Compound & System & Method & Remark & Result \\
\hline
isolated slab with 6 metal-atom layers built from bulk P21/c Hf0.5Zr0.5O2 in the (010) orientation & strained +1.5% along both in-plane axes, Hf and Zr on alternating atomic planes, nothing adsorbed & HSE06 on r²SCAN+rVV10 geometries & not checked against measurements; the k-mesh can miss a band edge & ionisation energy (mean of both faces) 8.86 eV; electron affinity averaged over both surfaces 3.71 eV; calculated energy gap (counting any surface states) 5.2 eV \\
substrate-free ZrO2 film with a thickness of 6 cation layers, cut parallel to the (100) plane of the polar Pca21 crystal & c as the polar axis, uptake of 2 HF per surface in a 26 Å² cell & HSE06 on r²SCAN+rVV10 geometries & this method missed its lab check; sensitive to the arrangement of H; the k-mesh can miss a band edge & ionisation energy I from bulk Ev (mean of top and bottom faces) 8.42 eV \\
isolated slab with 6 metal-atom layers built from bulk P21/c HfO2 in the (001) orientation & with 2 adsorbed HCl per face in a 26 Å² surface unit cell & r²SCAN+rVV10 & the same calculation in HSE06 missed its lab check; sensitive to the arrangement of H; the k-mesh can miss a band edge & ionisation energy I from bulk Ev (mean of top and bottom faces) 8.96 eV \\